Calculated properties

compound  case  method  remark  restoring force on the HfCl$_{4}$ group at t = 602.02 fs [eV/Å]  restoring force on the HfCl$_{4}$ group at t = 671.02 fs [eV/Å]
a-HfO$_{2}$ with each replaced O exchanged for 2 Cl, 7.5 per nm², starting from the bare surface  recoil ejection of HfCl4 from the surface, HfCl$_{4}$ with its shared ligands kicked outward normal to the surface, its Hf bonded to 2 surface Cl atoms and its Cl atoms making 1 bonds to surface Hf, Hf 1.39 Å under the uppermost atom, 1.19 nm², 0 K, one run at 5.693 eV recoil  r²SCAN molecular dynamics  a learned potential made the glass  0.00  0.05